Computed values

digallium trisulfide (Cm), uniaxial strain ∥ [001]: -0.8% by DFT-r2SCAN → energy relative to the unstrained structure 0.245 meV/atom, uniaxial stress σ (positive in tension) -0.286 GPa
GaCu2AuS4 (I-42m), (001) in-plane biaxial strain of -2% by DFT-r2SCAN → reflectance R at λ = 589 nm 2.541 %, RI at 589 nm 1.057, k at 589 nm 0.327, RI at 193 nm 2.136, k at 193 nm 1.381